Calculated properties

At the optB88-vdW//r²SCAN+rVV10 level, the reaction B2H6 → B2H5* + H* on unpassivated, adsorbate-free p(2x2) Si(100) with asymmetric surface dimers (in-plane cell area 1.18 nm²) (remark: r2SCAN+rVV10 missed its lab check on barriers; a lower path may exist; other bonds change too) shows an energy barrier with respect to the adsorbed state of 0.07 eV, an ETS − E(separated reactants) of -0.37 eV and a largest step barrier relative to a minimum on the path of 0.50 eV.

At the r²SCAN+rVV10 level, the etch step (*O)SiF3 + COF2(g) → *OCOF + SiF4(g) (COF2 breaking the last Si-O back bond; once the site has reacted with 1 HF) on a-SiO2 surface at a coverage of 4.1 F nm⁻² (reaction site: Si, initial bonds to F: 1.56, 1.57 and 1.57 Å, to O: 1.61 Å, bond broken: 1.61 Å, cell area: 1.45 nm²) (remark: this method missed its lab check on barriers; one patch of a glass that a learned potential made; one site of one small amorphous model; the surface is metastable, as it has a lower form) shows a reaction barrier measured from the adsorbed initial state of 1.21 eV, a relative TS energy (separated reactants = 0) of 0.93 eV, a backward barrier from the surface-bound products of 1.63 eV and an overall Ea (max. rise from any state to a later one, incl. desorption) of 1.21 eV.

According to HSE06-D3(BJ)//r²SCAN+rVV10 with a ωB97M-V cluster correction, the etch step (*N)SnF3 + H2O(g) → *NH + SnF3(OH)(g) (H2O breaking the last Sn-N back bond; once the site has reacted with 2 HF; Sn in place of the reacting Si atom; the site also has a dative bond to *NH; the site also has a dative bond to *NH2) on β-Si3N4(0001) with surface group densities of 6.0 nm⁻² for NH2 and 6.0 nm⁻² for NH (A_cell = 1.50 nm²) (remark: r2SCAN+rVV10 missed its lab check on barriers) has a reaction barrier measured from the adsorbed initial state of 1.60 eV, a relative TS energy (separated reactants = 0) of 1.08 eV, a backward barrier from the surface-bound products of 1.90 eV and an overall Ea (max. rise from any state to a later one, incl. desorption) of 2.49 eV.

At the ωB97M-V//r²SCAN+rVV10 level, the reaction SiH3CH3(g) → SiH2CH3* + H* (dissociative adsorption) at the two atoms of one dimer (bare Ge and bare Ge) on otherwise hydrogen-terminated Si(001) 2x1 surface (in-plane supercell area 2.36 nm²) (remark: r2SCAN+rVV10 missed its lab check on barriers) shows an activation energy with respect to the adsorbed reactant of 0.68 eV, a saddle-point energy relative to the separated reactants of 0.15 eV, a ΔE‡_rev of 2.15 eV and a ΔE‡_overall, largest rise from any state to a subsequent one of 0.68 eV.

According to rev-vdW-DF2//r²SCAN+rVV10, the reaction Cl* + H* → HCl(g) (recombinative desorption; both atoms leave one Ge atom) with both atoms from the first of two neighbouring top atoms that aren't dimerised (GeH-Cl and GeH-H) on otherwise H-covered Ge(001)-2×1 at ε∥ = +1.5% (in-plane supercell area 2.64 nm²) (remark: r2SCAN+rVV10 missed its lab check on barriers) has a forward activation energy of 1.68 eV and a backward barrier from the adsorbed products of 0.67 eV.